Simulation summary

compound  symmetry  case  functional  remark  result
theta-TaN  No. 187  hole transport  HSE06 with spin–orbit coupling  -  Seebeck coefficient at 300 K (doping 1e+18 per cm³) 5 μV/K; Seebeck coefficient at 300 K (doping 1e+19 per cm³) 25 μV/K; Seebeck coefficient at 300 K (doping 1e+20 per cm³) 37 μV/K
Rh2ZnSe4  No. 227  n-type conduction  r²SCAN with spin–orbit coupling  The undoped crystal's own electrons and holes change the coefficient by 10 μV/K or more up to 10¹⁸ per cm³ at 600 K and up to 10¹⁹ at 900 K, and the second set's often at heavier doping and lower temperature too. Those values hang on the gap, and on giving electrons and holes the same relaxation time. r2SCAN usually makes a gap too narrow. HSE06 gives these bands a gap of 1.17 eV  Seebeck coefficient at 300 K (doping 1e+18 per cm³) -493 μV/K; Seebeck coefficient at 300 K (doping 1e+19 per cm³) -297 μV/K; Seebeck coefficient at 300 K (doping 1e+20 per cm³) -125 μV/K; Seebeck coefficient at 300 K (doping 1e+21 per cm³) -52 μV/K
C26H32N4O8Zn  P-1  electrons  HSE06 with spin–orbit coupling  -  Seebeck coefficient at 300 K (doping 1e+18 per cm³) -683 μV/K; Seebeck coefficient at 300 K (doping 1e+19 per cm³) -485 μV/K; Seebeck coefficient at 300 K (doping 1e+20 per cm³) -286 μV/K; Seebeck coefficient at 300 K (doping 1e+21 per cm³) -96 μV/K
ZnCaBaSb2  No. 36  n-type conduction  r²SCAN with spin–orbit coupling  The undoped crystal's own electrons and holes change the coefficient by 10 μV/K or more up to 10¹⁸ per cm³ at 300 K, up to 10¹⁹ at 600 K and up to 10¹⁹ at 900 K, and the second set's often at heavier doping and lower temperature too. Those values hang on the gap, and on giving electrons and holes the same relaxation time. r2SCAN usually makes a gap too narrow. HSE06 gives these bands a gap of 0.36 eV  Seebeck coefficient at 300 K (doping 1e+18 per cm³) -365 μV/K; Seebeck coefficient at 300 K (doping 1e+19 per cm³) -189 μV/K; Seebeck coefficient at 300 K (doping 1e+20 per cm³) -58 μV/K
Al2SeO6  No. 58  n-type conduction  r²SCAN with spin–orbit coupling  -  Seebeck coefficient at 300 K (doping 1e+18 per cm³) -451 μV/K; Seebeck coefficient at 300 K (doping 1e+19 per cm³) -257 μV/K; Seebeck coefficient at 300 K (doping 1e+20 per cm³) -97 μV/K; Seebeck coefficient at 300 K (doping 1e+21 per cm³) -80 μV/K
Zn2NBr  No. 33  n-type conduction  HSE06 with spin–orbit coupling  -  Seebeck coefficient at 300 K (doping 1e+18 per cm³) -310 μV/K; Seebeck coefficient at 300 K (doping 1e+19 per cm³) -133 μV/K; Seebeck coefficient at 300 K (doping 1e+20 per cm³) -35 μV/K
Sn2Bi2Te5  No. 164  n-type conduction  HSE06 with spin–orbit coupling  -  Seebeck coefficient at 300 K (doping 1e+18 per cm³) 119 μV/K; Seebeck coefficient at 300 K (doping 1e+19 per cm³) 11 μV/K; Seebeck coefficient at 300 K (doping 1e+20 per cm³) -45 μV/K
antiperovskite AuRb3O  -  hole transport  r²SCAN with spin–orbit coupling  The undoped crystal's own electrons and holes change the coefficient by 10 μV/K or more up to 10¹⁹ per cm³ at 300 K, up to 10²⁰ at 600 K and up to 10²¹ at 900 K, and the second set's often at heavier doping and lower temperature too. Those values, of which some even have their sign reversed, hang on the gap, and on giving electrons and holes the same relaxation time. r2SCAN usually makes a gap too narrow. HSE06 gives these bands a gap of 0.94 eV  Seebeck coefficient at 300 K (doping 1e+18 per cm³) -88 μV/K; Seebeck coefficient at 300 K (doping 1e+19 per cm³) 436 μV/K; Seebeck coefficient at 300 K (doping 1e+20 per cm³) 345 μV/K; Seebeck coefficient at 300 K (doping 1e+21 per cm³) 167 μV/K